Formula	Space group	Case	Method	Remark	Ionization potential (IP) [eV]
AgRbH2Br4 (010) surface	#23	4.0 Å film	r²SCAN	-	6.22
AsP	-	substitutional Ge impurity at the As site in a sheet, 12.5% Ge	GGA-PBEsol	-	5.27
Pb4SnSe5	C2/m	(100) surface, 18.6 Å film	HSE	-	4.53
Rb2TeO2F4 (110) surface	#12	5.2 Å film	r²SCAN+D4	-	5.72
NiCo2Rb2S4 (110) surface	#69	7.3 Å film	HSE12s	-	4.34
Pd2La2O5 (101) surface	#84	8.5 Å film	GGA-PBEsol	-	4.64
MgZn3O4	C2/m	(001) surface, 11.1 Å film	GGA-PBEsol	-	5.96
Bi2Sb4STe8	#8	freestanding sheet, 2 layers	r²SCAN+D3(BJ)	doubtful	5.04
ScOI	-	substitutional S impurity at the O site (site 2 of 2) in a sheet, 1 in 8	SCAN+rVV10	doubtful	6.17
SrRuNiO6	P312	(11-20) surface, 5.0 Å film	LDA+SOC	-	6.29
ZrS2Br2	-	substitutional Cl impurity at the Br site in a sheet, 3.57% Cl	WC	doubtful: the result may have an error that comes from the set-up or the analysis	6.08
Zn2GeTe4 (101) surface	#121	21.3 Å film	r²SCAN	-	5.39
ordered Na0.5Li0.5BeAs (11-20) surface	#164	3.8 Å film	TPSS	-	4.12
At	#64	freestanding sheet, 1 layer	HSE06+D3	-	6.12
Bi2CdK4 (11-20) surface	#166	9.1 Å film	DFT-LDA	-	3.25
ZnCa4O5 (100) surface	#79	11.0 Å film	r²SCAN+rVV10	-	4.22